Calculated properties

Q: What does r²SCAN+rVV10 give for tetrakis(dimethylamido)molybdenum adsorbed on a full inhibitor layer of aniline (bound by aniline → C6H6N* + ½ H2; 2.0 per nm²), less one molecule per cell, on clean tungsten (110) surface (simulation cell cross-section 1.48 nm²)?
A: The shortest distance from the molecule's N to the surface's W is 2.23 Å, the shortest distance from the molecule's Mo to the surface's W is 2.55 Å, the height of the precursor's Mo above the undisturbed layer's top heavy atom is -0.1 Å and the net Bader charge of the adsorbed molecule is -1.04 e.

Q: What does r²SCAN+rVV10 give for (dimethylamino)trimethylsilane adsorbed on bare WC(0001), ending in W (simulation cell cross-section 0.88 nm²) (remark: a lower, reacted state exists)?
A: The shortest distance from the molecule's N to the surface's W is 2.45 Å, the elongation of the molecule's most stretched Si-N bond on adsorption is 5 % and the net Bader charge of the adsorbed molecule is -0.11 e.